Simulation summary

| Crystal | Space group | Case | Theory | Remark | Calculated energy gap between occupied and unoccupied states [eV] |
|---|---|---|---|---|---|
| YbOBr | P4/nmm | Cl substituting for Br, 1 in 8 | HSE06+D3(BJ) | 4f levels left out | 5.565 |
| hexagonal ZnIn₂S₄ | P3̄m1 | As_S defect (site 1 of 4), 1 in 24 | HSE06+D3(BJ) | - | 0.000 |